DFT results

| crystal | space group | case | theory | remark | result |
|---|---|---|---|---|---|
| Rh2Al5 | P6_3/mmc, No. 194 | cobalt atom occupying a rhodium lattice site (CoRh) (9-fold site), 1 in 8 | AM05 | - | density of states within about 0.4 eV of the Fermi level 0.193 states/eV per atom |
| NbV2Ir5 | Amm2, No. 38 | - | revTPSS | doubtful: it includes the strain energy of another functional's geometry | formation energy -0.48 eV/atom |
| ZrSnS4 | P2_1, No. 4 | vanadium atom occupying a zirconium lattice site, 1 in 4 | PBEsol | - | substitution energy 2.77 eV |
| Ag2V3S6Se | P-62m | (10-10) surface, 9.4 Å film | SevenNet-0 (machine-learned potential) | - | surface energy 0.66 J/m2 |
| Nb2WS6 | C2/m, No. 12 | - | rVV10 | doubtful | density of states within about 0.2 eV of the Fermi level 0.354 states/eV per atom |
| Sc2HfZrIr2Co2 | P-4m2, No. 115 | - | PET-OMat-S (machine-learned potential) | - | energy of mixing from ScHfIrCo and ScZrIrCo in the F-43m structure 0.367 meV/atom |
| Ge2Si5C5 | P3m1, No. 156 | tin atom occupying a silicon lattice site (SnSi) (site 3 of 5), 1 in 20 | vdW-DF-cx | doubtful: it includes the strain energy of another functional's geometry | substitution energy 0.65 eV |
| Mg3Cd3S4Te2 | P3m1, No. 156 | iodine atom occupying a tellurium lattice site (ITe) (next to 1 Cd and 3 Mg), 1 in 8 | r2SCAN | - | lattice constant a 4.261 Å; lattice constant c 21.02 Å; mean distance from the doped site to its 4 nearest neighbours 2.977 Å; change in volume per atom 1.086 % |
| Cu2ZnSiS3Te | Cm, No. 8 | (010)-oriented surface, 7.5 Å film | HSE06 | - | computed smallest direct gap 2.922 eV |
| TaNb2Mo5 | I4/mmm, No. 139 | neutral hydrogen interstitial defect (H_i), 32-atom cell, from the pure elements | HSE06 | doubtful: it includes the strain energy of another functional's geometry | formation energy -0.23 eV |
| RhCo3 | Pm-3m, No. 221 | - | r2SCAN | doubtful | bulk modulus 212 GPa |
| Ba2MgS2I2 | I4/mmm, No. 139 | (100)-oriented surface, 12.4 Å film | HISS | - | electron affinity 2.00 eV |
| Sc2NbPt9 | P4/mmm, No. 123 | iridium atom occupying a platinum lattice site (IrPt) (site 2 of 4), 1 in 18 | r2SCAN | - | substitution energy 0.78 eV |
| Ge2Si | C2, No. 5 | (001)-oriented surface, 12.1 Å film, hydrogen-capped | HISS | - | computed band gap 2.25 eV |
| Ca2Ni3P4 | P-4m2, No. 115 | neutral nickel vacancy defect (VNi) (site 3 of 3), 36-atom cell | r2SCAN+rVV10 | - | density of states within about 0.4 eV of the Fermi level 0.471 states/eV per atom |
| CoCu2Al4 | R-3m, No. 166 | - | r2SCAN+rVV10 | - | computed band gap 0.00 eV |
| SnPtS2Te2 | P3m1, No. 156 | - | LDA | - | density of states within about 0.4 eV of the Fermi level 0.305 states/eV per atom |
| CaNbO4 | P-1, No. 2 | (110)-oriented surface, 7.5 Å film | MACE-MPA-0 (machine-learned potential) | - | surface energy 0.54 J/m2 |
| AlAsSiS | P3m1, No. 156 | free-standing 2D crystal, 3 layers | evGW0@r2SCAN | - | computed smallest direct gap 2.398 eV |
| Pb4SnSe2Te3 | Cm | (010) surface, 6.7 Å film | r2SCAN+rVV10 | - | ionization potential 4.67 eV |
| Mo5Ge3 | C2/c, No. 15 | bismuth atom occupying a germanium lattice site (BiGe) (next to 10 Mo), 1 in 12 | r2SCAN | - | density of states within about 0.4 eV of the Fermi level 0.686 states/eV per atom |
| RuIr2Co9 | P-6m2, No. 187 | iron atom occupying a cobalt lattice site (FeCo) (site 5 of 5), 11.1% Fe | HSE12s | - | largest spin moment on one atom 3.418 μB |
| SrSc4Ni5 | P4/mmm, No. 123 | (110)-oriented surface, 9.0 Å film | PBEsol | - | density of states within about 0.2 eV of the Fermi level 0.692 states/eV per atom |
| lacunar spinel Mo4GaSe8 | - | iron atom occupying a gallium lattice site (FeGa), 1 in 4 | r2SCAN+rVV10 | - | density of states within about 0.4 eV of the Fermi level 0.458 states/eV per atom; spin polarisation near the Fermi level -14.52 %; net spin moment of the cell 8.809 μB; largest spin moment on one atom 3.622 μB |